| compound | symmetry | method | result |
|---|---|---|---|
| cubic RuSeS | No. 198 | r2SCAN | ruthenium 4d occupation number per atom 7.2; ruthenium 4d band centre (filled states only, valence band top at zero) -1.67 eV; selenium 4p occupation number per atom 4.1; selenium 4p band centre (filled states only, valence band top at zero) -3.99 eV; sulfur 3p occupation number per atom 4.2; sulfur 3p band centre (filled states only, valence band top at zero) -4.26 eV |
| orthorhombic Zn2RuLa | No. 62 | r2SCAN | lanthanum 5d occupation number per atom 2.6; occupied La 5d band centre relative to EF -2.37 eV; lanthanum 4f occupation number per atom 0.2; occupied La 4f band centre relative to EF -1.51 eV; ruthenium 4d occupation number per atom 7.8; occupied Ru 4d band centre relative to EF -1.80 eV |
| tetragonal ScY2As2 | No. 127 | r2SCAN | yttrium 4d occupation number per atom 2.2; scandium 3d occupation number per atom 1.7; occupied Sc 3d band centre relative to EF -1.75 eV; arsenic 4s occupation number per atom 1.5; occupied As 4s band centre relative to EF -11.42 eV; arsenic 4p occupation number per atom 3.9 |
| rhombohedral Zn3La4 | No. 166 | r2SCAN | lanthanum 5d occupation number per atom 2.6; occupied La 5d band centre relative to EF -1.27 eV; lanthanum 4f occupation number per atom 0.1; occupied La 4f band centre relative to EF -0.77 eV; zinc 3d occupation number per atom 9.9; occupied Zn 3d band centre relative to EF -7.08 eV |
| Ba2GaAsTe5 | Cmc21 | r2SCAN+rVV10 | tellurium 5p occupation number per atom 4.7; tellurium 5p band centre (filled states only, valence band top at zero) -1.72 eV |
| Rh5Ir2Zn | I4/mmm | r2SCAN | rhodium 4d occupation number per atom 8.2; occupied Rh 4d band centre relative to EF -2.91 eV; iridium 5d occupation number per atom 7.8; occupied Ir 5d band centre relative to EF -3.86 eV; zinc 3d occupation number per atom 10; occupied Zn 3d band centre relative to EF -7.02 eV |
| triclinic HgH2F14As2 | No. 2 | r2SCAN+rVV10 | hydrogen 1s occupation number per atom 0.2; hydrogen 1s band centre (filled states only, valence band top at zero) -5.69 eV; fluorine 2p occupation number per atom 5.5; fluorine 2p band centre (filled states only, valence band top at zero) -1.96 eV |
| hexagonal Al3NiCa3Ge2 | No. 189 | r2SCAN | germanium 4p occupation number per atom 3.6; occupied Ge 4p band centre relative to EF -1.95 eV |